{"formula": "bare W(110)", "case": "tetrakis(dimethylamido)zirconium adsorbed on a full inhibitor layer of aniline (bound by aniline → C6H6N* + ½ H2; 2.7 per nm²), 1.48 nm² cell", "xc": "transition-state theory on r2SCAN+rVV10", "remark": "not checked against measurements; with estimated vibrations", "Arrhenius parameter Ea of molecular desorption at 250 °C [eV]": 0.90, "log₁₀ of the Arrhenius prefactor for desorption of the intact molecule, in s⁻¹, at 250 °C": 19.0, "log10 of the molecular desorption rate constant in s⁻¹ at 150 °C": 8.2, "log10 of the molecular desorption rate constant in s⁻¹ at 250 °C": 10.3, "log10 of the molecular desorption rate constant in s⁻¹ at 350 °C": 11.7}